Within r²SCAN, LaCuSb₂O₇Cl (space group No. 123) (external pressure of 6 GPa) is found to have a volume change of -3.946 %.
Within vdW-DF-cx, C₇H₉N (space group No. 43) (remark: doubtful) is found to have an electron band mass of 2.86 mₑ.
Within r²SCAN, Be₂Zn₃S₅ (space group No. 160) (fixed Be₂Zn₃Se₅ cell) is found to have a mean nearest-neighbor separation of 2.314 Å and a mean bond length between the S site and its 4 nearest neighbours of 2.373 Å.
Within PET-OMat-S (machine-learned potential), Sr3SnS (space group Pm-3m) is found to have a B_0 of 28 GPa.